Simulation summary

Within DD-r²SCANH, orthorhombic FSY [Pnma] (on the lattice of LaSF) is found to have a calculated band gap of 4.7 eV. Within r2SCAN, rhombohedral BBe2F2FrO3 [R32] (+2% biaxial strain in the (0001) plane) is found to have an E_strain of 7.493 meV atom⁻¹ and a direction-averaged in-plane stress σip (positive for tension) of 4.194 GPa.